compound & space group & functional & volume [Å³ per atom] \\
\hline
O6 V5 & P$\bar{1}$ & r2SCAN+U & 10.3 \\